Simulation summary

Within r2SCAN, Li2SnSiTe4 (space group I-42m) is found to have a calculated direct gap Eg^dir of 1.12 eV.
Measurements on TaS (phase not stated) find a density of 9.2 g/cm³. TaS (space group R-3m) was studied in r2SCAN, where its D_calc equals 8.95 g/cm^3, its cohesive energy equals 6.34 eV/atom and its DOS at the Fermi level equals 0.248 per eV per atom.
MgCoMo4O8 (space group F-43m) was studied in r2SCAN, where its cell volume per atom equals 11.1 Å³/atom.
Within r2SCAN, the rhombohedral PaNb3O6 (3-1-21) surface (space group R-3) is found to have a γ_surf of 1.11 J/m².
Measurements on Bi2Ti2O7 (Fd-3m) find a band gap of 3.0 eV. monoclinic Bi2Ti2O7 (bismuth pyrotitanate) (space group Cc) was studied in QSGW with the vertex, where its quasiparticle band gap from QSGW including vertex corrections equals 4.40 eV and its lowest direct QP bandgap (QSGW incl. vertex correction) equals 4.65 eV.
the tetragonal CaBe2Zn9 (1 1 0) surface (space group I41/amd) was studied in r2SCAN, where its γ_surf equals 1.20 J/m².
Within r2SCAN, rhombohedral Ir4Ge3Sb6Te3 (space group R-3) is found to have a bulk modulus of 103 GPa.
Within r2SCAN, hexagonal Zr2Mo3Al (space group P63/mmc) (spin-orbit: if heavy) is found to have a r2SCAN logarithmically averaged phonon energy ħω_log, with the spin-orbit coupling correction if any of 18.2 meV, a clean-limit λL (r2SCAN, SOC-corrected where applicable) of 53 nm, a ξ_clean of 182 nm, a relative width of the superconducting gap distribution on the Fermi surface in r2SCAN, with any spin-orbit coupling correction of 76 % and a λep⟨(ħω)²⟩ in r²SCAN, including any correction for spin–orbit coupling of 225 meV².
the monoclinic FeCo4Ni2CuB4 (1 1 0) surface (space group Pm) was studied in r2SCAN, where its γ_surf equals 2.52 J/m².
tetragonal Sc5CN4 (space group I4/m) was studied in linear response in r²SCAN, where its electron-phonon coupling constant equals 0.21.
Pd3PtZn4 (space group I4/mmm) (spin-orbit: if heavy) was studied in the bands' velocities (r²SCAN, with PBEsol's spin-orbit correction), where its r²SCAN intraband plasma frequency with spin-orbit coupling correction, if any equals 6.74 eV.
The (11-20) surface of NdN (space group R3m) was studied in r²SCAN+rVV10, where its γ_surf equals 1.52 J/m².
Within AMSET without the carriers' screening of phonons (r²SCAN's bands fitted to HSE06's, with spin-orbit coupling), half-Heusler HfIrSb (temperature: 900, bands: hse06, carriers: holes, doping: 19) is found to have a hole mobility at 900 K (AMSET) of 30 cm² V⁻¹ s⁻¹, an AMSET hole mobility along the second-best axis at 900 K of 30 cm² V⁻¹ s⁻¹, a Fröhlich scattering fraction for holes in the impurity-free crystal at 900 K of 94 %, a polar optical phonon scattering rate of holes in the pure crystal at 900 K of 87.1 per ps, a hole mobility at p = 10¹⁹ cm⁻³ and 900 K (AMSET) of 27 cm² V⁻¹ s⁻¹ and a hole conductivity σp from AMSET (10¹⁹ holes/cm³, 900 K) of 43 S/cm.
Within AMSET without the carriers' screening of phonons (r²SCAN's bands fitted to HSE06's, with spin-orbit coupling), LaY3Rh3PtSbTe3 (space group Amm2) (temperature: 600, bands: hse06, carriers: holes, doping: 19) is found to have an AMSET thermopower at 600 K for 10¹⁹ cm⁻³ hole doping of 283 uV/K, a maximum p-type power factor at 600 K from AMSET of 34.3 μW/(cm K²), a maximum p-type power factor along the best axis at 600 K from AMSET of 39.2 μW/(cm K²), an AMSET peak σS² along the most favorable axis divided by σS² along the least favorable axis at equal p-type doping and 600 K of 1.4 and a peak p-type ZT at 600 K with an assumed lattice thermal conductivity of 1.08.
the monoclinic KAgTa2Si4O14 (1 0 -1) surface (space group P21) was studied in r2SCAN (remark: perhaps lowered by a distortion), where its γ_surf equals 1.20 J/m².
When ZnGa2Te4 (I-4) is measured, the band gap is 1.35 eV (defect chalcopyrite, 298 K). defect chalcopyrite zinc gallium telluride was studied in HSE06, where its calculated direct gap Eg^dir equals 1.99 eV.
cubic La3Ga3Cr2O12 (space group Ia-3d) (temperature: 300) was studied in Boltzmann equation in r²SCAN, where its mean relative phonon linewidth at room temperature (BTE, r2SCAN) equals 1.19 %.
Within r²SCAN+rVV10, Li2Be5P4 (space group P-42m) is found to have a cell volume per atom of 13.4 Å³/atom.
LiVO3 (space group Pbcn) was studied in r2SCAN, where its ε∞ (r2SCAN) equals 3.61.
hexagonal V3SiC2 (space group P63/mmc) was studied in r2SCAN, where its lowest principal value of ρe-ph at room temperature from r2SCAN with any correction for spin-orbit interaction equals 31.05 micro-ohm cm.
chalcopyrite copper gallium telluride (space group I-42d) was studied in r²SCAN's bands fitted to HSE06's (with spin-orbit coupling), where its band gap used in the calculation (HSE06 with spin-orbit coupling) equals 1.18 eV.
cubic ordered AlSb0.25As0.75 (space group P-43m) was studied in G0W0 with spin-orbit coupling, where its calculated bandgap equals 1.57 eV.
Within a learned potential, on a structure that the potential relaxed and DFT didn't, hexagonal Ni3InGa2 (space group P6/mmm) is found to have a MLIP-relaxed volume (no DFT relaxation) of 14.84 Å³/atom, a formation energy from a machine-learning potential on its own relaxed structure without DFT relaxation of -0.375 eV/atom and a ΔE_MLIP vs. competing phases (MLIP-relaxed, not DFT-relaxed) of 29 meV per atom.
Within r²SCAN+U+rVV10, tetragonal TaVO4 (space group I41md) is found to have a maximum local magnetic moment of 1.53 μ_B, a magnetic polarization J of 0.35 T and an energy by which FM order is favored over the best competing order of 6 meV per magnetic atom.